First-principles data

crystal	space group	system	theory	density of states N(E) averaged over approximately EF ± 0.2 eV [states/eV per atom]
WHfO4	Pmmm	(010) facet, 17.1 Å film	GGA-PBE	0.638
lead	-	slab model of the (0001) surface, about 15 Å thick, with Sb for the outermost Pb	GGA-PBE	0.628
α-tantalum	-	(110) facet, 11.7 Å film	DFT-LDA	1.379
fcc ruthenium	-	(111) facet, 13.2 Å film	DFT-LDA	1.327